transition-state theory on optB88-vdW//r2SCAN+rVV10 run on β-Si3N4(0001) terminated with 6.0 Cl/nm² and 6.0 NH/nm², reaction MoCl5 → MoCl4(Cl)* + Cl* (in which the surface's Si-Cl bond parts, with what it took from the surface in brackets), 1.50 nm² supercell, gas pressure 10 Pa (remark: r2SCAN+rVV10 missed its lab check on sticking probabilities) finished: log10 of the net rate per site in s⁻¹, ignoring competing reactions (150 °C) = -16.2, log10 of the net rate per site in s⁻¹, ignoring competing reactions (250 °C) = -13.3, log10 of the net rate per site in s⁻¹, ignoring competing reactions (350 °C) = -11.3, log10 of the net rate per site in s⁻¹, ignoring competing reactions (450 °C) = -10.2
transition-state theory on rev-vdW-DF2//r2SCAN+rVV10 run on pristine Ru(0001), reaction [C6H6N]* + HfCp2Me2 → Me* + [C6H6N]Hf(C5H5)2Me* (HfCp2Me2 = bis(cyclopentadienyl)dimethylhafnium) at a full inhibitor layer of aniline (bound by aniline → C6H6N* + ½ H2; 1.9 per nm²), 1.57 nm² supercell, gas pressure 10 Pa (remark: not checked against measurements; from a constrained structure, not a true saddle; the product can fall back, so it assumes a further step that takes 1 s; with estimated vibrations) finished: log10 of the net rate per site in s⁻¹, ignoring competing reactions (150 °C) = 1.9, log10 of the net rate per site in s⁻¹, ignoring competing reactions (250 °C) = -1.3, log10 of the net rate per site in s⁻¹, ignoring competing reactions (350 °C) = -3.4
transition-state theory on rev-vdW-DF2//r2SCAN+rVV10 run on OH-terminated amorphous HfO2 (6.7 OH nm⁻²), reaction Hf(OiPr)4 → Hf(OiPr)3* + OiPr* (Hf(OiPr)4 = tetraisopropoxohafnium), 2.39 nm² supercell, gas pressure 10 Pa (remark: this method missed its lab check on sticking probabilities; one patch of a glass that a learned potential made; other bonds change too; the product can fall back, so it assumes a further step that takes 1 s; the saddle may be that of another motion; with estimated vibrations) finished: log10 of the net rate per site in s⁻¹, ignoring competing reactions (150 °C) = -7.4, log10 of the net rate per site in s⁻¹, ignoring competing reactions (250 °C) = -6.1, log10 of the net rate per site in s⁻¹, ignoring competing reactions (350 °C) = -5.2, log10 of the net rate per site in s⁻¹, ignoring competing reactions (450 °C) = -4.8
transition-state theory on HSE06-D3(BJ)//r2SCAN+rVV10 run on amorphous SiO2 with 4.1 OH per nm², reaction O-H* + MoCl5 → O-MoCl4* + HCl at a full inhibitor layer of phenol (bound by phenol + OH* → C6H5O* + H2O; 4.1 per nm²), less one molecule per cell,, 1.45 nm² cell, gas at 10 Pa (remark: not checked against measurements; one patch of a glass that a learned potential made; the slab has a lower form; with estimated vibrations) finished: log10 of the net rate per site in s⁻¹, ignoring competing reactions (250 °C) = -17.1, log10 of the net rate per site in s⁻¹, ignoring competing reactions (400 °C) = -13.4, log10 of the net rate per site in s⁻¹, ignoring competing reactions (550 °C) = -11.0
transition-state theory on rev-vdW-DF2//r2SCAN+rVV10 run on bare WC(0001), ending in W, reaction [C6H5N]H* + HfCl4 → [C6H5N]HfCl3* + HCl at a full inhibitor layer of aniline (bound by aniline → C6H6N* + ½ H2; 3.4 per nm²), 0.88 nm² cell, gas at 10 Pa (remark: not checked against measurements; from a constrained structure, not a true saddle; the layer has a lower form; the products lie above the transition state; with estimated vibrations) finished: log10 of the net rate per site in s⁻¹, ignoring competing reactions (150 °C) = -6.5, log10 of the net rate per site in s⁻¹, ignoring competing reactions (250 °C) = -5.4, log10 of the net rate per site in s⁻¹, ignoring competing reactions (350 °C) = -4.6
transition-state theory on ωB97M-V//r2SCAN+rVV10 run on OH-terminated amorphous Al2O3 (7.2 OH nm⁻²), reaction O-H* + SiPh(OMe)3 → O-SiPh(OMe)2* + MeOH (SiPh(OMe)3 = trimethoxy(phenyl)silane), 2.22 nm² supercell, gas pressure 10 Pa (remark: r2SCAN+rVV10 missed its lab check on sticking probabilities; a higher saddle may lie on the way; an unconfirmed saddle; from a constrained structure, not a true saddle; one patch of a glass that a learned potential made; the saddle may be that of another motion; the slab has a lower form) finished: log10 of the net rate per site in s⁻¹, ignoring competing reactions (150 °C) = -1.9, log10 of the net rate per site in s⁻¹, ignoring competing reactions (250 °C) = 0.0, log10 of the net rate per site in s⁻¹, ignoring competing reactions (350 °C) = -0.8, log10 of the net rate per site in s⁻¹, ignoring competing reactions (450 °C) = -1.3
transition-state theory on rev-vdW-DF2//r2SCAN+rVV10 run on clean c-TaN(100), distorted, reaction Ru(EtCp)(NC4H4) → Ru(EtCp)* + NC4H4* (Ru(EtCp)(NC4H4) = (ethylcyclopentadienyl)(pyrrolyl)ruthenium), 1.54 nm² supercell, gas pressure 10 Pa (remark: this method missed its lab check on sticking probabilities; a higher saddle may lie on the way; a structure isn't fully relaxed; its electronic state is in doubt; the adsorbed molecule has a nearly broken bond; the ideal slab's distortion is peculiar to this cell; the product can fall back, so it assumes a further step that takes 1 s) finished: log10 of the net rate per site in s⁻¹, ignoring competing reactions (150 °C) = 3.5, log10 of the net rate per site in s⁻¹, ignoring competing reactions (250 °C) = 2.9, log10 of the net rate per site in s⁻¹, ignoring competing reactions (350 °C) = 2.4, log10 of the net rate per site in s⁻¹, ignoring competing reactions (450 °C) = 2.1
transition-state theory on r2SCAN+rVV10 run on bare Mo(110), reaction [C4H7O]* + Ru(tmm)(CO)3 → [C4H7O]Ru(tmm)(CO)2* + CO (Ru(tmm)(CO)3 = tricarbonyl(trimethylenemethane)ruthenium) at a full inhibitor layer of butanal (bound by butanal → C4H7O* + ½ H2; 5.9 per nm²), less one molecule per cell,, 1.54 nm² cell, gas at 10 Pa (remark: not checked against measurements; from a constrained structure, not a true saddle; the final products' energy is unknown; with estimated vibrations) finished: log10 of the net rate per site in s⁻¹, ignoring competing reactions (150 °C) = -33.4, log10 of the net rate per site in s⁻¹, ignoring competing reactions (250 °C) = -27.6, log10 of the net rate per site in s⁻¹, ignoring competing reactions (350 °C) = -23.6
transition-state theory on optB88-vdW//r2SCAN+rVV10 run on pristine Cu(111), reaction [C4H9S]* + SiH2(NEt2)2 → NEt2* + [C4H9S]SiH2(NEt2) (SiH2(NEt2)2 = bis(diethylamino)silane) at a full inhibitor layer of butanethiol (bound by BuSH → C4H9S* + ½ H2; 6.1 per nm²), 1.48 nm² supercell, gas pressure 10 Pa (remark: not checked against measurements; a surface atom is drawn up, over an unknown barrier; from a constrained structure, not a true saddle; the final products' energy is unknown; with estimated vibrations) finished: log10 of the net rate per site in s⁻¹, ignoring competing reactions (150 °C) = -30.7, log10 of the net rate per site in s⁻¹, ignoring competing reactions (250 °C) = -25.4, log10 of the net rate per site in s⁻¹, ignoring competing reactions (350 °C) = -21.7
transition-state theory on rev-vdW-DF2//r2SCAN+rVV10 run on Co(0001) surface with a full monolayer of hydrogen adsorbed at fcc sites, reaction MoO2Cl2 → MoOCl2* + O*, 0.84 nm² supercell, gas pressure 10 Pa (remark: this method missed its lab check on sticking probabilities; another reaction may be faster; from a constrained structure, not a true saddle; its electronic state is in doubt; the product can fall back, so it assumes a further step that takes 1 s; with estimated vibrations) finished: log10 of the net rate per site in s⁻¹, ignoring competing reactions (150 °C) = -39.2, log10 of the net rate per site in s⁻¹, ignoring competing reactions (250 °C) = -34.1, log10 of the net rate per site in s⁻¹, ignoring competing reactions (350 °C) = -30.6, log10 of the net rate per site in s⁻¹, ignoring competing reactions (450 °C) = -28.0
transition-state theory on optB88-vdW//r2SCAN+rVV10 run on OH-terminated wurtzite ZnO(0001) with a bridging hydroxyl density of 5.6 nm⁻², reaction Ru(tmm)(CO)3 → Ru(tmm)(CO)2* + CO (Ru(tmm)(CO)3 = tricarbonyl(trimethylenemethane)ruthenium) at a full inhibitor layer of (dimethylamino)trimethylsilane (bound by SiMe3(NMe2) + H* → SiC3H9* + C2H7N; 2.8 per nm²), less one molecule per cell,, 1.44 nm² supercell, gas pressure 10 Pa (remark: not checked against measurements; from a constrained structure, not a true saddle; the polar slab has an unscreened field; with estimated vibrations) finished: log10 of the net rate per site in s⁻¹, ignoring competing reactions (150 °C) = -10.6, log10 of the net rate per site in s⁻¹, ignoring competing reactions (250 °C) = -8.8, log10 of the net rate per site in s⁻¹, ignoring competing reactions (350 °C) = -7.5
transition-state theory on r2SCAN+rVV10 run on CoSi2(111) (bare, Si-Co-Si termination), reaction MoO2Cl2 → MoO2Cl* + Cl* at a full inhibitor layer of (dimethylamino)trimethylsilane (bound by SiMe3(NMe2) → SiC5H14N* + H*; 2.7 per nm²), less one molecule per cell,, 1.10 nm² supercell, gas pressure 10 Pa (remark: not checked against measurements; from a constrained structure, not a true saddle; the product can fall back, so it assumes a further step that takes 1 s; with estimated vibrations) finished: log10 of the net rate per site in s⁻¹, ignoring competing reactions (250 °C) = 4.2, log10 of the net rate per site in s⁻¹, ignoring competing reactions (400 °C) = 3.9, log10 of the net rate per site in s⁻¹, ignoring competing reactions (550 °C) = 3.5